Calculated properties

We ran r2SCAN on AcRh<sub>2</sub>Sn [R-3m, rhombohedral] and found that its mean Bader effective charge Q<sub>B</sub> of Ac is 1.67 e, its mean Bader effective charge Q<sub>B</sub> of Rh is -0.92 e and its mean Bader effective charge Q<sub>B</sub> of Sn is 0.16 e. When Zr<sub>2</sub>FeGe [P2<sub>1</sub>/m, monoclinic] is calculated with r2SCAN, the mean Bader effective charge Q<sub>B</sub> of Zr is 1.35 e, the mean Bader effective charge Q<sub>B</sub> of Fe is -1.14 e and the mean Bader effective charge Q<sub>B</sub> of Ge is -1.56 e.